NaMgAs (P4/nmm); r2SCAN + spin-orbit coupling; σ/τ (undoped, 900 K): 0.00030 ×10¹⁸ per Ω m s
Sr3Si2B6O16 (P-1), at 600 K; DFT-r2SCAN; intragranular κ<sub>lat</sub> along the a axis (grain size 100 nm): 2.7 W/m·K; κ<sub>L</sub> along b in a single 100 nm grain: 1.6 W/m·K; κ<sub>L</sub> ∥ c (within one 100 nm grain): 3.1 W/m·K
triclinic Ba<sub>4</sub>Ti<sub>11</sub>O<sub>26</sub> (P1); DFT-r2SCAN; ε(0): 39.3
orthorhombic Sr<sub>2</sub>CaAlO<sub>4</sub>F (Fmmm), T = 300 K; DFT-r2SCAN; 50% quantile of the κ<sub>L</sub>-weighted phonon frequency distribution: 72 cm⁻¹; 90% quantile of the κ<sub>L</sub>-weighted phonon frequency distribution: 368 cm⁻¹
rhombohedral Mg<sub>2</sub>MnSnO<sub>6</sub> (R3); r2SCAN+U (remark: without LO-TO splitting); highest-frequency Γ mode without LO–TO splitting: 709 cm⁻¹
trigonal Mg<sub>5</sub>MnSb<sub>4</sub> (P3m1); r2SCAN+rVV10 and PBEsol+U; C11: 83.2 GPa; C12: 41.3 GPa; C13: 24.6 GPa; C33: 89.6 GPa; C44: 17.9 GPa; C14: -4.5 GPa
chalcopyrite InAlAs<sub>2</sub> (I-42d); r2SCAN+rVV10; per cent change in a-axis length for a unit-cell volume change of 1 per cent: 0.34; % change in c per 1% change in cell volume: 0.33
CdZn3Te4 (P-43m); DFT-r2SCAN; bandgap temperature coefficient dE_g/dT at 300 K: -0.38 meV/K; zero-point renormalization of the band gap: -52 meV; ΔE<sub>g</sub> at 300 K relative to the static-lattice gap: -138 meV; temperature-induced bandgap shift from 0 K to 300 K: -86 meV; orientationally averaged clamped-ion permittivity: 7.80
orthorhombic Ge(PO<sub>4</sub>)F (Pnma); DFT-r2SCAN; Ge RMS displacement per axis at 0 K: 0.034 Å; P RMS displacement per axis at 0 K: 0.037 Å; O RMS displacement per axis at 0 K: 0.056 Å; F RMS displacement per axis at 0 K: 0.057 Å
triclinic RuP<sub>2</sub>O<sub>7</sub> (P-1), T = 600 K; DFT-r2SCAN; third-order force as a percentage of the second-order force for classical thermal displacements: 18; Γ<sub>4ph</sub> as a percentage of Γ<sub>total</sub> for heat-carrying phonons: 25; percentage of κ<sub>lat</sub> carried by phonon coherences: 14
triclinic Pb<sub>4</sub>Cu(SO<sub>4</sub>)<sub>2</sub>(OH)<sub>6</sub> (P-1); DFT-r2SCAN; ω<sub>max</sub>: 3731 cm⁻¹; highest zone-centre LO frequency: 3731 cm⁻¹; mean phonon frequency: 661 cm⁻¹; T<sub>D</sub> derived from the average phonon frequency: 1269 K; maximum phonon gap: 2335 cm⁻¹; ZPE: 123.0 meV/atom
orthorhombic Ba<sub>3</sub>GeO<sub>4</sub> (Pmn2<sub>1</sub>), conduction-band electrons; r2SCAN + spin-orbit coupling; thermoelectric power (TEP) at 600 K with doping of 1e+18 per cubic centimetre: -701 uV/K; thermoelectric power (TEP) at 600 K with doping of 1e+19 per cubic centimetre: -503 uV/K; thermoelectric power (TEP) at 600 K with doping of 1e+20 per cubic centimetre: -309 uV/K; thermoelectric power (TEP) at 600 K with doping of 1e+21 per cubic centimetre: -141 uV/K